Computed values

* a-InGaZnO4 obtained at a quenching rate of 270 K ps⁻¹, Zn atom (bonded to 4 O; 2.83 Å from the defect) at an O vacancy (charge 0; the missing O was bonded to 1 In, 1 Ga and 2 Zn; nearest metals In at 1.6 Å, Zn at 1.8 Å, Ga at 2.3 Å, Zn at 2.8 Å and Ga at 3.4 Å): LAK on r2SCAN geometries (remark: such values missed their lab check; a learned potential made the glass) quadrupole coupling C_Q of ⁶⁷Zn 22.2 MHz